DFT results

GGA-PBEsol predicts that orthorhombic HfZrTi<sub>2</sub>O<sub>8</sub> in Cmm2 (-1% [100] uniaxial strain) (remark: doubtful: the result may have an error that comes from the set-up or the analysis) has an average electron effective mass of 1.25 m_e.
GGA-PBE predicts that tetragonal CsBaClI<sub>2</sub> in P4/mmm has an average electron effective mass of 0.39 m_e.
r2SCAN+D3(BJ)-ATM predicts that hexagonal AlS in P6<sub>3</sub>mc (lattice parameters set to GaS values) has an average electron effective mass of 0.56 m_e.
GGA-PBE predicts that smithsonite (ZnCO3) in R-3c (at 5 GPa) has an average electron effective mass of 0.69 m_e.
r²SCAN gives orthorhombic InGaS<sub>2</sub> in I222 an average electron effective mass of 0.36 m_e.
PW91 gives monoclinic Y<sub>3</sub>Sc<sub>2</sub>InN<sub>6</sub> in P2/m (+1.5% [100] uniaxial strain) an average electron effective mass of 0.26 m_e.
r²SCAN predicts that tetragonal YBi<sub>2</sub>O<sub>4</sub>Cl in P4/mmm has an average electron effective mass of 0.28 m_e.
mBJ predicts that rhombohedral YScAl<sub>2</sub>O<sub>6</sub> in R3 has an average electron effective mass of 1.89 m_e.
r²SCAN predicts that SnZrSe4 in I-4 (+3% biaxial strain in the (001) plane, other dimensions held) has an average electron effective mass of 0.64 m_e.
LDA predicts that ZnCl2 in R-3m (on the lattice of MnCl2) has an average electron effective mass of 0.35 m_e.
GGA-PBEsol predicts that orthorhombic BaPbTi<sub>2</sub>O<sub>6</sub> in Amm2 (+1.6% [001] uniaxial strain) has an average electron effective mass of 0.80 m_e.
PBE+D3(BJ) gives trigonal MgCdZnTe<sub>3</sub> in P3m1 an average electron effective mass of 0.10 m_e.
vdW-DF-cx gives Mg2CdZn3O6 in Cm an average electron effective mass of 0.21 m_e.
SCAN predicts that orthorhombic SnGeSe<sub>2</sub> in Pmn2<sub>1</sub> has an average electron effective mass of 0.22 m_e.
GGA-PBEsol gives monoclinic TiSiN<sub>2</sub>O in Cc (remark: doubtful) an average electron effective mass of 4.54 m_e.
rev-vdW-DF2 gives Ge2SSe in Pmn21 (-0.5% biaxial strain in the (010) plane) an average electron effective mass of 0.28 m_e.